First-principles data

r²SCAN gives SrIn2As2 in P63/mmc an energy required to separate the solid into free neutral atoms of 3.27 eV atom⁻¹.
r²SCAN predicts that TaPt3 in P21/m has an energy required to separate the solid into free neutral atoms of 6.98 eV atom⁻¹.
r2SCAN+rVV10 predicts that LaNi in Cmcm has an energy required to separate the solid into free neutral atoms of 4.82 eV atom⁻¹.
r²SCAN predicts that 2-MnP4 in #2 has an energy required to separate the solid into free neutral atoms of 3.70 eV atom⁻¹.
r²SCAN predicts that Al3O12Sc2Y3 garnet has an energy required to separate the solid into free neutral atoms of 6.96 eV atom⁻¹.
RPA predicts that eta-TiNi3 in P63/mmc (on the r2SCAN structure) has an energy required to separate the solid into free neutral atoms of 4.77 eV atom⁻¹.
r2SCAN+rVV10 predicts that A15 Mo3Ga in Pm-3n has an energy required to separate the solid into free neutral atoms of 5.46 eV atom⁻¹.
r2SCAN+rVV10 gives BaO9Si3Ti in #188 an energy required to separate the solid into free neutral atoms of 6.62 eV atom⁻¹.
diffusion Monte Carlo gives I4Si in #205 (geometry optimized at the r²SCAN+rVV10 level) an energy required to separate the solid into free neutral atoms of 2.47 eV atom⁻¹. Experimentally, it has a cohesive energy of 2.18 eV per atom (heats of formation).
r2SCAN+rVV10 gives Ga5Gd3O12 garnet an energy required to separate the solid into free neutral atoms of 5.94 eV atom⁻¹.
r²SCAN gives Ru2TiSi in Fm-3m an energy required to separate the solid into free neutral atoms of 6.44 eV atom⁻¹.
r²SCAN predicts that L12-ordered Fe3Pt has an energy required to separate the solid into free neutral atoms of 5.06 eV atom⁻¹.